Computed values

HSE12 gives the (010) surface plane of Sr2PtZn (P21/m, #11) (8.8 Å film) a work function of 2.75 eV.

r²SCAN gives the (11-20) surface plane of Al4N3P (P3m1, #156) (4.9 Å film) an electron affinity of 3.38 eV.

PET-OMat-S (machine-learned potential) predicts that the (100) surface of Pt2Cu5Ge (Pbam) (13.1 Å film) has a γ_surf of 1.61 J m⁻².

HSE06 gives a neutral oxygen vacancy in RuTlTeO6 (P312, #149) (27-atom cell) a mean density of states in a window of roughly ±0.4 eV centred on E_F of 0.124 states/eV per atom, a spin polarization ratio near the Fermi energy of -57.39 %, a net spin magnetic moment per cell of 5 μB and a maximum site-projected spin moment of 1.234 μB.

vdW-DF-cx gives ordered InSe0.75S0.25 (P3m1, #156) (remark: doubtful: it includes the strain energy of another functional's geometry) a heat of formation of -0.51 eV atom⁻¹.

r²SCAN predicts that a neutral In-on-Zn antisite in Ca3Au4Zn2In2 (P-3m1) (33-atom cell) has a mean density of states in a window of roughly ±0.4 eV centred on E_F of 0.456 states/eV per atom.

GGA-PBEsol gives Cs4Li4Se3S (Cm, #8) (remark: doubtful: it relaxed to a cell whose proportions differ from the given one's by over 8%) a volume per atom of 36.5 Å3/atom.

r²SCAN gives a neutral rhodium-on-tin antisite in RhPtPdSn (Pmmm, #47) (32-atom cell) an average displacement of first-nearest-neighbor atoms away from the defect site of -0.035 Å and a maximum host-atom displacement Δr_max of 0.070 Å.

GGA-PBEsol gives a neutral aluminum vacancy (site 1 of 4) in Al7As4Sb3 (Imm2, #44) (28-atom cell, from the pure elements) an E_f of 3.20 eV.

GGA-PBEsol predicts that SrRh2Zn (R-3m, #166) has an elastic stiffness constant C13 of 16.02 GPa, an elastic stiffness constant C33 of 116.1 GPa, an elastic stiffness constant C44 of 9.39 GPa and a Poisson's ratio (Voigt–Reuss–Hill average) of 0.324.

r2SCAN+SOC gives the (001) surface plane of Ti4Pd4Zn (I4/mmm, #139) (5.7 Å film) a work function of 4.02 eV.

r²SCAN gives Ba3Ta4O12 (Im-3m, #229) a mean density of states in a window of roughly ±0.4 eV centred on E_F of 0.178 states/eV per atom.

HSE06 gives a neutral manganese-on-selenium antisite in H2MnSeO5 (C2/c, #15) (36-atom cell, from the pure elements) (remark: not the ground state; doubtful: it includes the strain energy of another functional's geometry) an E_f of -0.15 eV.

SevenNet-0 (machine-learned potential) gives HfZn3AlGa2 (C2/m, #12) a VRH shear modulus G of 29.81 GPa, an aggregate Young's modulus Y (VRH) of 79.26 GPa, a maximum phonon frequency at Γ (simulation cell) of 274.6 1/cm, a HfZn3Ga3–HfZn3Al3 mixing energy (R-3m endmembers as reference) of -4.256 meV per atom, a Poisson's ratio (Voigt–Reuss–Hill average) of 0.330 and a polycrystalline longitudinal sound velocity of 4.093 km/s.

PET-OMAD-S (machine-learned potential) gives a neutral silicon vacancy (site 3 of 3) in Ge4Si3 (I-4m2, #119) (28-atom cell, Si-rich) an E_f of 2.54 eV.

GAM predicts that a neutral phosphorus-on-arsenic antisite in InB3P2As2 (Amm2, #38) (72-atom cell) has a mean density of states in a window of roughly ±0.4 eV centred on E_F of 0.035 states/eV per atom.